Calculated properties

## zincblende zinc monosulfide (F-43m), Pb_Zn center, net spin 1 μB at charge +1 and 0 μB at charge 0
DD-r2SCAN results
donor level (+/0) above Ev: 1.36 eV
donor level (+/0) below Ec: 2.58 eV

## ordered Ga0.25Al0.75P (P-43m), Ru_i center, an ordered alloy
DFT-HSE06 results
remark: a lower state may be missing; less sure for a partly filled d or f shell; a charge may not be stable; this method missed its lab check
transition level (0/2-) above Ev: 2.13 eV
transition level (0/2-) below Ec: 0.17 eV

## an extra Zn atom in amorphous Zr2Al2O7, mean over cells' lowest sites
r2SCAN+rVV10 on r2SCAN geometries results
remark: not checked against measurements; a learned potential made the glass; charge or spin leaves the guest in some cells
transition level (2+/0) above Ev: 3.21 eV

## C-type scandium sesquioxide, Co_Sc center, on the 8a site with 6 O neighbours at a mean 2.12 Å
DFT-HSE06 results
remark: less sure for a partly filled d or f shell; the host's gap may be too narrow; this method missed its lab check
donor level (+/0) above Ev: 1.04 eV
donor level (+/0) below Ec: 4.67 eV
acceptor level (0/-) above Ev: 2.14 eV
acceptor level (0/-) below Ec: 3.57 eV

## rutile titanium(IV) oxide, Os_Ti center, net spin 1 μB at charge -1 and 0 μB at charge -2
DD-r2SCAN results
remark: the spin is unsure; depends on the cell's size
double acceptor level (-/2-) above Ev: 3.07 eV
double acceptor level (-/2-) below Ec: 0.41 eV

## diamond cubic Si (Fd-3m), As on Si's site next to Pt on Si's site, in its lowest form at each charge
DFT-r2SCAN results
donor level (+/0) above Ev: 0.42 eV
pressure coefficient of ε(+1/0) − EV: 1 meV/GPa
pressure coefficient of EC − ε(+1/0): -19 meV/GPa

## GaAl7N8 (Cm), Au on Al's site, an ordered alloy, on the 2a site with 4 N neighbours at a mean 1.90 Å
G0W0 from r2SCAN + r2SCAN relaxation energies results
remark: spin-orbit coupling matters here, and is left out; less sure for a partly filled d or f shell; the host's gap may be too narrow; not converged with the cell's size; not checked against measurements
double acceptor level (-/2-) above Ev: 3.04 eV

## gallium mononitride, (Ca_Ga + Be_Ga) complex, net spin 1 μB at charge -1 and 0 μB at charge -2
DD-r2SCAN results
remark: the pair isn't bound at some charges
double acceptor level (-/2-) above Ev: 1.70 eV
double acceptor level (-/2-) below Ec: 1.99 eV

## hafnon (hafnium(IV) silicate), Ba_Si center
DD-RSH-CAM results
transition level (3+/+) above Ev: 2.13 eV
transition level (3+/+) below Ec: 6.77 eV
donor level (+/0) above Ev: 2.80 eV
donor level (+/0) below Ec: 6.10 eV
transition level (0/2-) above Ev: 4.19 eV
transition level (0/2-) below Ec: 4.70 eV

## c-diindium trioxide, Ag_In center, on the In site with 6 O neighbours at a mean 2.19 Å, net spin 0 μB at charge 0 and 1 μB at charge -1
DFT-HSE06 results
acceptor level (0/-) above Ev: 1.91 eV
acceptor level (0/-) below Ec: 0.69 eV

## quartz (silicon(IV) oxide) (P3221), (N_O + Mg_Si) complex, in its lowest form at each charge
DFT-HSE06 results
remark: not checked against measurements
double donor level (2+/+) above Ev: 2.16 eV

## cadmium(II) telluride, V_Te center, net spin 1 μB at charge +1 and 0 μB at charge 0
DFT-r2SCAN results
remark: one charge is never the lowest (negative U); this method missed its lab check
donor level (+/0) above Ev: 0.27 eV
donor level (+/0) below Ec: 0.90 eV

## monoclinic gallium sesquioxide, (H_i + Ca_Ga) complex, on the Ga site with 6 O neighbours at a mean 2.00 Å, net spin 1 μB at charge +1 and 0 μB at charge 0
DFT-HSE06 results
donor level (+/0) above Ev: 0.49 eV
donor level (+/0) below Ec: 3.72 eV

## adjacent in-plane (Cl_S)2 pair in free-standing monolayer 2H-MoS2
r2SCAN+rVV10 results
remark: such values missed their lab check
acceptor level (0/-) above Ev: 2.08 eV
acceptor level (0/-) below Ec: -0.31 eV
ε(0/-1) − E_vac: -4.08 eV

## OH2 on Se's site in free-standing monolayer 2H-WSe2
DFT-HSE06 results
remark: such values missed their lab check
double donor level (2+/+) above Ev: 0.19 eV
double donor level (2+/+) below Ec: 1.89 eV
ε(+2/+1) − E_vac: -5.29 eV

## ordered Mg0.75Cd0.25Te (P-43m), Al_i center, an ordered alloy
G0W0 from r2SCAN + r2SCAN+rVV10 relaxation energies results
remark: a lower state may be missing; spin-orbit coupling matters here, and is left out; an unsure finite-size correction; the host's gap may be too narrow; not converged with the cell's size; not checked against measurements
transition level (3+/+) above Ev: 1.36 eV